Within DFT (r2SCAN), AcAlF<sub>6</sub> in R-3m is found to have an electron effective mass in the ab plane of 0.47 m_0 and an effective mass of electrons along the crystallographic c axis of 0.43 m_0.
Within r2SCAN+rVV10, F<sub>6</sub>H<sub>18</sub>N<sub>4</sub>O<sub>10</sub>S<sub>2</sub>Te<sub>2</sub> in P1 is found to have an electron effective mass along an axis tilted 10 degrees from [1−11] of 2.4 m_0 and an electron effective mass along an axis tilted 9 degrees from [1−1−1] of 4.1 m_0.
Within r2SCAN+rVV10, C<sub>18</sub>H<sub>14</sub>N<sub>2</sub>O<sub>2</sub> in P-1 is found to have an effective mass m<sub>n</sub>* for electrons 16° away from the a axis of 4.7 m_0, an electron effective mass m<sub>e</sub>* at 12° from c of 6.9 m_0 and an electron effective mass m* along a direction tilted 3° from the reciprocal axis b* of 44 m_0.
CuLi<sub>5</sub>O<sub>8</sub>P<sub>2</sub> in Pm was studied in DFT (r2SCAN), where its electron mass parallel to the b-axis equals 0.48 m_0, its electron effective mass along an axis tilted 5 degrees from [101] equals 0.62 m_0 and its electron effective mass along an axis tilted 2 degrees from [10−1] equals 0.68 m_0.
Na<sub>3</sub>Pr<sub>2</sub>TbTe<sub>6</sub> in C2/m was studied in r2SCAN+rVV10, where its electron effective mass along the a axis equals 0.40 m_0, its electron mass parallel to the b-axis equals 0.40 m_0 and its electron effective mass perpendicular to the ab plane equals 0.57 m_0.
I<sub>3</sub>O<sub>2</sub>Rb<sub>7</sub> in Cmmm was studied in r2SCAN+rVV10, where its effective mass of electrons along the crystallographic c axis equals 0.30 m_0, its electron effective mass along the a axis equals 0.36 m_0 and its electron mass parallel to the b-axis equals 0.39 m_0.
Within DFT (r2SCAN), La<sub>2</sub>O<sub>9</sub>W<sub>2</sub> in P-1 is found to have an electron effective mass m<sub>e</sub>* at 22° from the (001) normal of 3.0 m_0, an electron effective mass m<sub>e</sub>* (15° off the b-axis) of 5.3 m_0 and an effective mass m<sub>n</sub>* for electrons 24° away from the a axis of 15 m_0.
Within DFT (r2SCAN), BiLiO<sub>6</sub>Sr<sub>3</sub> in C2/c is found to have an electron mass parallel to the b-axis of 0.52 m_0, an electron effective mass m<sub>e</sub>* at 2° from c of 0.55 m_0 and an effective mass of electrons at an angle of 2° to the normal of the (100) plane of 0.57 m_0.